First-principles data

## bare Cu(111) vs. a-HfO2 (6.7 OH/nm²), initial uptake of (cyclopentadienyl)tris(dimethylamido)hafnium after the inhibitor (dimethylamino)trimethylsilane (100 Pa; a layer with a one-molecule gap in each cell wherever it stays), precursor partial pressure 10 Pa
transition-state theory on r2SCAN+rVV10 (no better than guessing on published processes) results
remark: this method missed its lab check on sticking probabilities; first steps on ideal surfaces, not a film's selectivity; one patch of a glass that a learned potential made; this approach missed its lab check on selectivity; uptake on Cu(111) may be too high; uptake on HfO2 is rough
log10 of the relative uptake rate on Cu(111) versus HfO2 at 150 °C: 7.5
log10 of the relative uptake rate on Cu(111) versus HfO2 at 250 °C: 8.1